Simulation summary

alpha-germanium nitride by PBEsol -> density 5.211 g cm⁻³, mean NN distance 1.836 Å, a-axis length 8.230 Å, c 5.951 Å, average Ge-site bond length (4 nearest neighbors) 1.843 Å; vs experimental value: density 5.25 g/cm³ (α), a = 8.202, c = 5.941 Å (α)
Ta5ZrC6 [P2/m, #10], under biaxial strain of -3% in the (001) plane by PBEsol -> average volume per atom 11 Å3/atom
HfO2 [Pbca] by HSEsol -> calculated VBM–CBM gap 6.0 eV; vs experimental value: HfO2 (phase not stated): band gap 5.8 eV (approximate)
Sn2SSe [P4/mmm], on the lattice of Pb2SSe by PBEsol -> C44 17.25 GPa